crystal	space group	system	method	remark	result
interstitial Cl near the interface of HfO2/SiO2 on Si(001) (model 2)	-	1.7 Å into the amorphous SiO2 from interface 4, the lower (001) face of Si against SiO2, bonded to 1 Si at charge +1, bonded to 1 Hf + 1 Si at charge -1, Fermi level at the VBM of Si, against Cl2 molecules	r²SCAN	one site in one model; its rebonding leaves an atom further out short of a bond; not converged with the cell's size; not checked against measurements	formation energy (charge +1) -1.01 eV
adsorbate-free Rh(111) surface	-	ordered monolayer of the sulfonic acid C18H38O3S (R-SO3H → RSO3* + ½ H2, R = octadecyl)	r2SCAN+rVV10 on rev-vdW-DF2 geometries	not checked against measurements; a small difference, which magnifies errors	reaction energy per added molecule (on going from 3.22 to 4.02 per nm², negative if favourable) -3.8 eV; reaction energy per added molecule (on going from 4.02 to 4.60 per nm², negative if favourable) -2.9 eV
Cl2 on α-cristobalite SiO2 (101) with 4.9 F per square nanometre	-	molecularly adsorbed at 0.61 per nm²	RPBE-D3//r2SCAN+rVV10	not checked against measurements	adsorption energy (negative if bound) -0.22 eV
CuAu-type In0.5Ga0.5As	-	carbon incorporated on the arsenic sublattice next to tellurium incorporated on the arsenic sublattice, net charge 0 e, In/Ga ordering on alternate (001) planes, unlike the near-random real alloy	r²SCAN	-	Bader charge of Ga (one atom 1.3 Å from the defect's centre) 0.82 e; Bader charge of In (mean over 2 atoms 3.0 Å from the defect's centre) 0.82 e; Bader charge of As (mean over 2 atoms 3.3 Å from the defect's centre) -0.70 e; Bader charge of In (mean over 2 atoms 3.6 Å from the defect's centre) 0.69 e; Bader charge of Ga (one atom 3.9 Å from the defect's centre) 0.83 e; Bader charge of Ga (one atom 4.6 Å from the defect's centre) 0.66 e
non-crystalline In-Ga oxide of metal composition In:Ga = 1:5	-	O atom (bonded to 1 In and 2 Ga at 1.82 to 2.39 Å), defect-free, melt-quenched sample 5	r²SCAN	such values missed their lab check; a learned potential made the glass	quadrupole coupling C_Q of ¹⁷O 5.10 MHz; field-gradient asymmetry η 0.68
non-crystalline In-Ga oxide of metal composition In:Ga = 1:2	-	Ga atom (neighbours O at 1.81, 1.95 and 1.96 Å; H at 1.54 Å; nearest metal Ga at 3.11 Å; 1.54 Å from the defect) at an O vacancy holding one H (charge -1; as H on metal; the missing O was bonded to 3 Ga; nearest metals Ga at 1.9 Å, Ga at 2.2 Å, Ga at 2.5 Å, Ga at 2.5 Å and Ga at 2.9 Å)	r²SCAN	such values missed their lab check; a learned potential made the glass; metals trap two of the electrons, and in HSE06 such forms are almost never as stable as charge +1; includes a lasting rearrangement of the glass	quadrupole coupling C_Q of ⁷¹Ga -38.8 MHz; field-gradient asymmetry η 0.40
the reaction SiH2I2* → SiH2I* + I* on Si-terminated IrSi(011) (axes b < a < c) precovered with 4.4 PF3 per nm²	-	1.57 nm² cell	optB88-vdW//rev-vdW-DF2	the same calculation in rev-vdW-DF2 missed its lab check on clean surfaces' barriers; an adsorbed state may be short-lived	reverse activation barrier from the separately adsorbed products 1.54 eV
HfO2/SiO2 on (001) Si0.75Ge0.25 coherently strained to silicon	-	model's 18 Hf atoms bonded to six O in the amorphous HfO2 in a stack	PBEsol on HSE06 geometries	atoms' shifts narrowly missed their lab check; one small model of the interface; the alloy is an ordered stand-in; the frozen core made Hf's shifts 21% too large in test molecules	mean initial-state Hf 4f binding-energy shift (relative to the mean line inside the amorphous HfO2) -0.04 eV; lowest initial-state Hf 4f binding-energy shift (relative to the mean line inside the amorphous HfO2) -0.41 eV; highest initial-state Hf 4f binding-energy shift (relative to the mean line inside the amorphous HfO2) 0.23 eV
reaction Ru(CH2CHCHCH2)(PhEt)* → Ru(cyclo[C(CHCH3)CHCHCHCHCH])(CH2CHCHCH2)* + H* on Ru(0001) precovered with 3.8 NH per nm²	-	1.59 nm² cell, PhEt: ethylbenzene	RPBE//rev-vdW-DF2	a bond is so stretched that an adsorbate may be little more than its pieces; the reactant is unbound in this method, so this means little	activation barrier from the adsorbed reactant 0.75 eV
bare (001) surface of C54-TiSi2	-	F atom (bonded to Ti of the surface) of reacted TaF5 (split into F4Ta (on Si and Ti) and F (on Ti)), areal coverage of 0.64 per square nanometer	r2SCAN ΔSCF on r2SCAN+rVV10 geometries	its lab check passed, but had no case like this; the thin slab distorts; the surface is metastable, as it has a lower form; other products may be lower	core-level F 1s binding energy (from the Fermi level, calibrated to one measured line) 683.65 eV
amorphous multicomponent oxide with In, Ga and Zn cations in a mole ratio of 3:1:1	-	In atom (bonded to 5 O; 3.52 Å from the defect) at interstitial H (charge -1; as a hydroxyl; nearest metals Ga at 2.5 Å, In at 2.6 Å, In at 2.6 Å, Ga at 2.6 Å and In at 3.1 Å)	HSE06 on r2SCAN geometries	such values missed their lab check, which had only other elements; a learned potential made the glass; metals trap two of the electrons, and in HSE06 such forms are almost never as stable as charge +1	quadrupole coupling C_Q of ¹¹⁵In 249 MHz
non-crystalline In-Zn oxide of metal composition In:Zn = 5:1	-	O atom (neighbours In at 2.04 Å (which has 6 O), In at 2.09 Å (6 O), In at 2.09 Å (5 O)), defect-free, melt-quenched sample 5	r²SCAN	not checked against measurements; a learned potential made the glass	initial-state O 1s binding-energy shift (relative to its element's mean in the defect-free film) -0.49 eV
slab model of the orthorhombic Pca21 ZrO2 (011) surface (free-standing, 8 cation layers)	-	polar axis along c, 2 H2O adsorbed on each surface per 38 Å² cell	r2SCAN on r2SCAN+rVV10 geometries	the same calculation in r2SCAN+rVV10 missed its lab check; includes the effect of the field from its faces' net charge; the bare film is only metastable; it may have no barrier to the lower form; only metastable	energy change from the bare film (per H2O taken up, negative if favorable) -1.578 eV
Si(100)-(2×1), with one H on each dimer atom	-	Mn atom (in C5H5Mn; bonded to 5 C, and to Si of the surface) of the adsorbed product of the step Si-H* + MnCp2 → Si-Mn(C5H5)* + CpH, coverage 0.85 per nm²	r2SCAN ΔSCF on r2SCAN+rVV10 geometries	its lab check passed, but had no case like this; its calibration, in a metal, may not carry over; the product may have lower forms; less sure, as electrons probably drifted into a level that the hole pulls down; about the mean of a spin-split line; less sure for a transition metal in a compound	core-level Mn 2p3/2 binding energy (from the vacuum level of the adsorbate-free surface, calibrated to one measured line) 645.41 eV
non-crystalline Ga-Zn oxide of metal composition Ga:Zn = 1:5	-	O atom (bonded to 5 Zn at 1.92 to 2.47 Å), defect-free, melt-quenched sample 6	r²SCAN	such values missed their lab check; a learned potential made the glass; the sign means little, as η is near 1	quadrupole coupling C_Q of ¹⁷O 3.64 MHz; field-gradient asymmetry η 0.92
Si dangling bond (backed by two C and one O) with added H near the interface of SiO2 on 3C-SiC(001)	-	0.8 Å into the 3C-SiC from interface 1	HSE	one site in one model; a lower structure may be missing; this method missed its lab check	binding energy (positive if bound) relative to a free H atom (charge 0 before and after) 3.43 eV; binding energy (positive if bound) relative to a free H atom (Fermi level at the VBM of 3C-SiC) 1.69 eV; binding energy (positive if bound) relative to a free H atom (Fermi level at mid-gap of 3C-SiC) 2.80 eV; binding energy (positive if bound) relative to a free H atom (Fermi level at the CBM of 3C-SiC) 3.43 eV
CoAl	Pm-3m	in biaxial tension in (100), equal strains in the plane, free along its normal	r²SCAN	-	biaxial modulus (at small strain) 383 GPa
(0001) face of beta-Si3N4 carrying 6.0 NH2 sites and 6.0 NH sites per nm²	-	band of the antisymmetric N-H stretch of weakly hydrogen-bonded NH2 bonded to Si (7 modes per cell) at the reacting site before the step N-H* + HfI4 → N-HfI3* + HI, supercell cross-section 1.5 nm²	r2SCAN+rVV10	such values missed their lab check in r2SCAN+rVV10	harmonic wavenumber (intensity-weighted mean) 3600 cm-1; harmonic wavenumber with D in place of H 2654 cm-1
Al3O3N glass	-	one triplet O2 molecule, most stable location in one simulation box, center-to-nearest-atom distance in undisturbed glass: 2.15 Å, shortest contact: O···Al 1.95 Å	r2SCAN+rVV10	not checked against measurements; a learned potential made the glass; bonds of the glass change; the search can miss sites where the gas takes an electron or reacts; the gas is partly an ion, which semilocal DFT favours; some of the gas's spin passes to the glass	solution energy (from the free gas, negative if bound) 0.98 eV; zero-point correction to the solution energy 0.08 eV
cubic Sc2O3	Ia-3	migration of the Sn(Sc)–V(Sc) pair, path: the lowest for long-range travel, charge -2	r²SCAN	a rival form or path lies close; not checked against measurements	migration volume (positive if pressure raises the barrier) 2.2 Å³; slope of the migration barrier with tensile biaxial strain in the (001) plane (minimum over orientations) -212 meV/%; slope of the migration barrier with tensile biaxial strain in the (001) plane (maximum over orientations) 99 meV/%; slope of the migration barrier with tensile strain under uniaxial stress along [110] (minimum over orientations) -165 meV/%; slope of the migration barrier with tensile strain under uniaxial stress along [110] (maximum over orientations) 65 meV/%
initially bare Au(111), after adsorbing 13.7 F per nm²	-	0.87 nm² cell	r2SCAN+rVV10	a rebuilt layer, which a real surface needn't reach	mean Bader charge (added F bonded to 1 Au) -0.58 e; mean F-Au bond length (added F bonded to 1 Au) 2.027 Å
zinc-blende Si0.5Ge0.5	F-43m	iridium incorporated on the silicon sublattice, chemically ordered alloy, defect charge 0, spin state S = 1/2, approximate point group C3v	DD-PBE0 on HSE06 geometries	-	net spin on all the Ge atoms 0.43 electrons; net spin on all the Ir atoms 0.27 electrons; net spin on all the Si atoms 0.30 electrons
gaseous WF(NH2)	-	name: amidofluorotungsten	G0W0@ωB97X-D3(BJ)//ωB97X-D3(BJ)	not checked against measurements; a ground state's spin is unsure	binding energy of occupied level 1 (counted from the highest, with levels of like energy grouped) 7.0 eV; binding energy of occupied level 2 (counted from the highest, with levels of like energy grouped) 8.4 eV; binding energy of occupied level 3 (counted from the highest, with levels of like energy grouped) 8.5 eV; binding energy of occupied level 4 (counted from the highest, with levels of like energy grouped) 11.5 eV; binding energy of occupied level 5 (counted from the highest, with levels of like energy grouped) 14.2 eV; binding energy of occupied level 6 (counted from the highest, with levels of like energy grouped) 15.2 eV
intermediate of the gas-phase oxidative addition Ir(C2H4)(acac) + CH4 → IrH(C2H4)(acac)(CH3)	-	singlet, with both the old and the new bonds; acac: acetylacetonate	PW6B95-D3(BJ)//ωB97X-D3(BJ)	not checked against measurements	enthalpy at 298 K relative to the separated reactants -68.5 kJ/mol
hydroxylated monoclinic HfO2(-111) slab carrying 2.3 terminal OH groups, 2.3 bridging OH groups and 2.3 H2O molecules per square nanometer of surface	-	surface Hf atom (bonded to 6 O, and to N of the adsorbate; 1.9 Å below the adsorbate-free surface's top heavy atom) beside the adsorbed product of the step O-H* + SiH(NMe2)3 → O-SiH(NMe2)2* + HNMe2, areal coverage of 0.76 per square nanometer	PBEsol ΔSCF on r2SCAN+rVV10 geometries	its lab check passed, but had no case like this; its calibration, in a metal, may not carry over; the product may have lower forms; less sure for a transition metal in a compound	core-level Hf 4f7/2 binding energy (from the vacuum level of the adsorbate-free surface, calibrated to one measured line) 20.66 eV
ordered Hf0.5Zr0.5O2	Pc	tantalum incorporated on the hafnium sublattice next to hydrogen in an interstitial position, polar orthorhombic phase, Hf and Zr in alternate (001) planes, charge -1, spin 1/2, about C1 symmetry, nucleus: Ta with 1 H at 1.82 Å and 7 O at 2.01 to 2.75 Å, part of the defect and with the most spin	r2SCAN on HSE06 geometries	-	net spin on the atom (in its Voronoi cell) 0.633 electrons
AlN	-	zinc incorporated on the aluminum sublattice next to a nitrogen-site vacancy, M_tot = 1 μ_B at q = -1, M_tot = 0 μ_B at q = -2	HISS	-	mass-weighted displacement ΔQ between the charge states (-1/-2) 1.75 amu^½ Å; largest displacement of an atom between the charge states (-1/-2) 0.15 Å
•Si≡O_3 centre near the Si(001)/SiO2 interface (model 2)	-	2.6 Å into the amorphous SiO2 from interface 1, total charge 0, reaction: Si• + NH3 → Si-NH2 + H	r²SCAN	one path at one site in one model; the bonds that change differ from those named; the released atom ends up bonded, not free; only one step of a longer route, starting from an intermediate; only H's modes are counted; not checked against measurements	zero-point correction to the forward barrier (with hydrogen) -0.234 eV; zero-point correction to the forward barrier (with deuterium) -0.165 eV; zero-point correction to the reverse barrier (with hydrogen) 0.023 eV; zero-point correction to the reverse barrier (with deuterium) 0.017 eV
amorphous In-Ga-Zn oxide (In:Ga:Zn = 2:1:3)	-	Zn atom (bonded to 4 O; 3.48 Å from the defect) at an O vacancy (charge +2; the missing O was bonded to 3 In and 1 Zn; nearest metals In at 2.3 Å, In at 2.3 Å, In at 2.4 Å, Zn at 2.8 Å and Zn at 3.3 Å)	r²SCAN	not checked against measurements; a learned potential made the glass; without the cell's charged background, about 0.2 eV higher per unit of positive charge; with the core hole its sign may differ	initial-state Zn 1s binding-energy shift (relative to its element's mean in the defect-free film) 0.17 eV; initial-state Zn 1s binding-energy shift (relative to the same atom without the defect) 0.02 eV
amorphous multicomponent oxide with In, Ga and Zn cations in a mole ratio of 2:1:2	-	In atom (bonded to 5 O at 2.08 to 2.20 Å), defect-free, melt-quenched sample 5	r²SCAN	such values missed their lab check, which had only other elements; a learned potential made the glass	quadrupole coupling C_Q of ¹¹⁵In 126 MHz; field-gradient asymmetry η 0.55
gaseous NH2F	-	name: fluoroamine	binary-encounter-Bethe (BEB) theory on G0W0 levels//ωB97X-D3(BJ)	not checked against measurements	electron energy at the peak of the ionization cross section 100 eV
amorphous multicomponent oxide with In, Ga and Zn cations in a mole ratio of 5:1:6	-	In atom (with a share of the trapped electrons; neighbours O at 2.14, 2.27, 2.34 and 2.42 Å; nearest metal Zn at 2.84 Å; 1.57 Å from the defect) at an O vacancy with one H 2.5 Å away (charge -1; as H on metal; the missing O was bonded to 2 In and 2 Zn; the metals nearest to the vacant site are In at 1.6 Å, In at 1.9 Å, In at 2.5 Å, Zn at 2.5 Å and Zn at 2.8 Å)	HSE06 ΔSCF on r2SCAN geometries	not checked against measurements; a learned potential made the glass; it may ionize in a larger cell; metals trap two of the electrons, and in HSE06 such forms are almost never as stable as charge +1; includes a lasting rearrangement of the glass; without the cell's charged background, about 0.2 eV higher per unit of positive charge	core-level In 3d binding-energy shift (relative to its element's mean in the defect-free film) -0.10 eV